Calculated properties

formula; space group; method; minimum gallium–oxygen bond distance d_min [Å]; minimum aluminum–oxygen bond distance d_min [Å]
ordered Ga₁.₇₅Al₀.₂₅O₃; P1̄; DFT-r2SCAN; 1.83; 1.87